| formula | space group | system | experiment | theory | remark | result |
|---|---|---|---|---|---|---|
| orthorhombic NbWSnP | Imm2, #44 | - | - | r2SCAN | - | theoretical electronic band gap 0.00 eV |
| C2Ge7Si3 | P3m1 | - | - | PET-OMat-S (machine-learned potential) | - | K0 79 GPa |
| stannite Ag2CdGeSe4 | I-42m | - | - | PBEsol | without LO-TO splitting | highest-frequency Γ mode without LO–TO splitting 261 cm^-1 |
| Ti2Nb5 | R-3m | - | - | MACE-MPA-0 (machine-learned potential) | - | elastic constant C44 26.12 GPa; VRH Poisson's ratio 0.439; longitudinal wave velocity of the polycrystalline aggregate 4.692 km s⁻¹; isotropic aggregate VS 1.542 km s⁻¹; Debye temperature (elastic) 199.8 K |
| trigonal ScKTe2 | P-3m1, #164 | - | - | B1WC | - | theoretical electronic band gap 1.73 eV |
| orthorhombic tantala (Ta2O5) | Pmmn, #59 | - | Ta2O5 (phase not stated): band gap 3.9 eV | HSE06 | - | theoretical electronic band gap 3.85 eV |
| Ba2CN2BrI | Cm | - | - | SOGGA | - | lowest zone-centre optic mode frequency (negative when imaginary) 51.13 cm^-1; mean clamped-ion dielectric constant 3.730; static refractive index n(0) averaged over directions 1.931 |
| HfWTi2C4 | R3m | on the lattice of TaWTi2C4 | - | r2SCAN | - | lowest zone-centre optic mode frequency (negative when imaginary) 94.86 cm^-1 |
| monoclinic ordered Rb0.5Cs0.5PbAs | C2/m, #12 | - | - | TASK | doubtful: so small a gap may close between the k-points | theoretical electronic band gap 0.07 eV |
| tetragonal SrPdCuGe2 | I-4m2, #119 | - | - | r2SCAN | - | average volume per atom 19.2 Å3/atom |
| trigonal TiPtS2Se2 | P-3m1, #164 | P = 6 GPa | - | HISS | - | electronic DOS in a window of about ±0.2 eV centered on the Fermi energy 0.064 states/eV per atom |
| Sc2AgSn | Fm-3m | - | - | AM05 | - | E_f -0.51 eV/atom |
| orthorhombic VPt5 | Cmmm, #65 | - | - | HSE06 | - | average volume per atom 15.0 Å3/atom |
| Sr2PbO4-type cadmium stannate | - | - | - | DD-r2SCANH | - | theoretical electronic band gap 2.82 eV |
| orthorhombic La2AgCu3 | Pmm2, #25 | - | - | PBEsol | - | average volume per atom 20.9 Å3/atom |
| monoclinic ordered Ga0.5Al0.5P | C2/m, #12 | - | - | r2SCAN | - | lowest zone-centre optic mode frequency (negative when imaginary) 80.00 cm^-1; κl,avg (300 K) 34.72 W/mK; mean phonon thermal conductivity κph at 300 K, excluding phonon-isotope scattering 35.71 W/mK |